Computed values

crystal, space group, theory, remark, La4AgAl–La4AuAl mixing energy (P4/mmm endmembers as reference) [meV per atom]
La8AgAuAl2, I4/mmm, BEEF-vdW, doubtful: the cell and its end members may not have kept one structure, -4.041